First-principles data

WC run on CrVP2 [#44], (010) facet, d_slab = 4.7 Å (remark: doubtful) finished: E_vac − E_F = 4.74 eV